Computed values

Task: estimate the r²SCAN result for GeS2 [I-42d] (+1.5% biaxial strain in the (001) plane).
Answer: lowest zone-center optical phonon frequency (negative if imaginary) 100.4 cm⁻¹

Task: estimate the PBEsol result for GaMn5 [Cmmm] (remark: without LO-TO splitting).
Answer: highest-frequency Γ mode without LO–TO splitting 320 cm⁻¹

Task: estimate the r2SCAN+D3(BJ) result for Bi2SbAsSe2Te4 [Pm] (remark: doubtful).
Answer: mh* (harmonic average over directions) 0.240 mₑ

Q: What does HSE06 give for AgCuTi [P63/mmc]?
A: The calculated electronic band gap is 0.00 eV.

Q: What does PBEsol give for AlTi2LaC [P4/mmm]?
A: The E_form is -0.15 eV/atom.

Q: What does MACE-MPA-0 (machine-learned potential) give for CaAs2 [P21/m] (remark: without LO-TO splitting)?
A: The highest-frequency Γ mode without LO–TO splitting is 188 cm⁻¹.

Task: estimate the MS2 result for AlBP2 [P-4m2] (+1% biaxial strain in the (001) plane).
Answer: strain energy 2.118 meV atom⁻¹ and mean in-plane stress σ∥ (positive = tensile) 2.187 GPa

Task: estimate the PBEsol result for CdSnSeTe [R3m].
Answer: electron band mass 0.44 mₑ

Task: estimate the r2SCAN+rVV10 result for Pb2VBr6 [C2/m].
Answer: net spin moment 0.33 μB/atom

Task: estimate the HSEsol result for PbSnNb10 [C2/m] (-2.25% uniaxial strain along [100]).
Answer: electronic density of states near the Fermi level (within about 0.4 eV) 0.623 states/eV per atom, strain energy 4.122 meV atom⁻¹ and uniaxial stress σ (positive in tension) -3.108 GPa

Q: What does RPA@r2SCAN give for YCaAsS [R3m]?
A: The E_form is -2.03 eV/atom.

Task: estimate the PBEsol result for Al6FeMn3 [Amm2].
Answer: electronic density of states near the Fermi level (within about 0.4 eV) 0.754 states/eV per atom, degree of spin polarisation around EF -60.91 %, VRH shear modulus G 74.28 GPa, Young's modulus (Voigt–Reuss–Hill average) 191.7 GPa, Γ-point frequency of the computational cell's topmost phonon branch 394.7 cm⁻¹ and largest atomic spin magnetic moment 1.606 μB

Q: What does PET-MAD-S 1.6+D3(BJ) (machine-learned potential) give for CsAsTe2 [R3m]?
A: The E_form is -0.50 eV/atom.

Task: estimate the PET-MAD-S 1.6 (machine-learned potential) result for B4P2AsSb [R3m].
Answer: C44 108.7 GPa, ν_VRH 0.167, empirically estimated Vickers hardness 18.37 GPa, polycrystalline longitudinal sound velocity 8.167 km/s, transverse elastic wave velocity in the polycrystal 5.162 km/s and θD^el 706.2 K

Task: estimate the MACE-MPA-0 (machine-learned potential) result for AlGaPbTe4 [P4/nbm].
Answer: atomic volume 33.4 A^3/atom

Q: What does LDA give for Ti3ZrHf2N6 [C2/m] (at 12 GPa)?
A: The calculated electronic band gap is 0.00 eV.

Q: What does PET-OMAD-S (machine-learned potential) give for AlAgO2 [P63/mmc] (-1% biaxial strain in the (0001) plane)?
A: The directionally averaged lattice thermal conductivity κL at 300 K is 45.54 W m-1 K-1, the lattice thermal conductivity κ⊥ (normal to c) at 300 K is 50.58 W m-1 K-1, the lattice contribution to the c-axis thermal conductivity at 300 K is 35.46 W m-1 K-1 and the Tr(κL)/3 at 300 K with zero isotopic mass variance is 46.11 W m-1 K-1.

Q: What does B1WC give for VLiTe2 [P63/mmc] (+1% biaxial strain in the (0001) plane)?
A: The calculated lowest direct band-gap energy E_dir is 1.096 eV, the strain energy is 1.406 meV atom⁻¹ and the mean in-plane stress σ∥ (positive = tensile) is 1.268 GPa.

Q: What does HSE06 give for ordered Ba0.5Sr0.5Au2 [P6/mmm] (remark: doubtful: it includes the strain energy of another functional's geometry)?
A: The E_form is -0.70 eV/atom.

Task: estimate the rVV10 result for SnScSbTe4 [R3m] (+1% uniaxial strain along [0001]).
Answer: atomic volume 32.9 A^3/atom

Q: What does rev-vdW-DF2 give for GaAg2Sc [P4/mmm]?
A: The atomic volume is 18.8 A^3/atom.

Task: estimate the PET-OMat-S (machine-learned potential) result for CdCu2SiS2Te2 [C2].
Answer: lowest zone-center optical phonon frequency (negative if imaginary) 48.89 cm⁻¹

Task: estimate the PET-OMat-S (machine-learned potential) result for Zn3PbSe2Te2 [R3m] (on the lattice of HgZn3Se2Te2) (remark: without LO-TO splitting).
Answer: highest-frequency Γ mode without LO–TO splitting 217 cm⁻¹

Q: What does HSE06 give for La2TmO4I [P4/mmm]?
A: The atomic volume is 19.8 A^3/atom.